## Ru(0001), with a full layer of H in fcc hollows, surface Ru atom (bonded to 3 H and 9 Ru, and to C of the adsorbate; 0.5 Å above the adsorbate-free surface's top heavy atom) beside intact adsorbed CO, coverage 0.99 per nm²
r²SCAN on r²SCAN+rVV10 geometries results
initial-state Bader charge of Ru (no core hole): 0.34 e
Ru Bader charge (core-hole state, incl. hole charge): 0.01 e